With r2SCAN+rVV10, we obtain for ordered MgI$_{1.75}$Br$_{0.25}$ (No. 156) (remark: doubtful: it includes the strain energy of another functional's geometry) a formation energy of -1.53 eV per atom.
Calculations on a Se-for-Te substitution in a sheet of WTe$_2$ (1-in-24 replacement) with DFT (PBEsol) (remark: doubtful) yield a substitution energy of -0.70 eV.
With r2SCAN meta-GGA, we obtain for a neutral Si-on-C antisite defect in Si$_3$CGe$_2$ (No. 156) (24-atom simulation cell) a density of states within about 0.4 eV of the Fermi level of 0.099 states/eV per atom.
With DFT (PBE), we obtain for the (101) surface of PdNi2 (I4/mmm) (12.9 Å film) a net magnetic moment of 0.58 μB per atom.